According to WC, Mg2ZnO3 (space group P-3m1) has an orientationally averaged effective hole mass (harmonic average) of 1.105 m_e. At the DFT-r2SCAN level, Li2PNO2 (space group Cmc21) (+3% biaxial strain in the (010) plane) (remark: doubtful) shows an orientationally averaged effective hole mass (harmonic average) of 7.683 m_e. At the PBE+D3 level, orthorhombic potassium aurate(III) (space group Cmcm) (+2% uniaxial strain along [001]) (remark: doubtful) shows an orientationally averaged effective hole mass (harmonic average) of 2.197 m_e. At the rSCAN level, a nanosheet of ordered MoS0.5Se1.5 (-1.5% biaxial strain in its plane) shows an orientationally averaged effective hole mass (harmonic average) of 0.642 m_e, a strain energy of 7.262 meV/atom and an average in-plane stress (tensile positive) of -2.422 N/m. At the DFT-r2SCAN level, GeSi7 (space group Pmm2) (+3% shear strain between [100] and [010]) shows an orientationally averaged effective hole mass (harmonic average) of 0.199 m_e, a strain energy of 2.993 meV/atom and a shearing stress (τ) of 1.563 GPa. According to DFT-r2SCAN, K3TaO8 (space group I-42m) (+0.75% biaxial strain in the (001) plane) (remark: doubtful: two programs disagree under PBEsol) has an orientationally averaged effective hole mass (harmonic average) of 3.997 m_e. At the SCAN level, orthorhombic AlScYN3 (space group Imm2) (at 8 GPa) shows an orientationally averaged effective hole mass (harmonic average) of 0.433 m_e. According to SCAN, monoclinic ordered Si0.75Ge0.25O2 (space group C2) has an orientationally averaged effective hole mass (harmonic average) of 2.376 m_e. At the LAK level, Ca2AuN (space group Fm-3m) (at 5 GPa) shows an orientationally averaged effective hole mass (harmonic average) of 0.276 m_e. At the DFT-PBEsol level, rhombohedral ordered Hf0.4Zr0.6O2 (space group R-3m) (+1% biaxial strain in the (0001) plane) shows an orientationally averaged effective hole mass (harmonic average) of 0.706 m_e, a strain energy of 1.880 meV/atom and a mean in-plane normal stress in the tension-positive convention of 2.998 GPa. According to GLLB-SC, MgZnSSe (space group P3m1) (at 3 GPa) has an orientationally averaged effective hole mass (harmonic average) of 0.456 m_e. According to AM05, fluorite calcium difluoride has an orientationally averaged effective hole mass (harmonic average) of 1.944 m_e. At the PBE+rVV10L level, BaSrHf2O6 (space group Pmm2) (+1% biaxial strain in the (100) plane) (remark: doubtful) shows an orientationally averaged effective hole mass (harmonic average) of 1.252 m_e. According to DFT-r2SCAN, trigonal ordered In0.5Ga0.5N (space group P3m1) has an orientationally averaged effective hole mass (harmonic average) of 0.241 m_e. At the PBE+D3(BJ) level, trigonal ordered In0.75Ga0.25Se0.75S0.25 (space group P3m1) (+1.5% biaxial strain in the (0001) plane, other dimensions held) (remark: doubtful: the gap is so narrow that the bands may be inverted) shows an orientationally averaged effective hole mass (harmonic average) of 0.107 m_e. At the r²SCAN+D4 level, tetragonal bismuth(III) oxybromide (space group P4/nmm) (-0.75% uniaxial strain along [100]) (remark: doubtful) shows an orientationally averaged effective hole mass (harmonic average) of 1.008 m_e.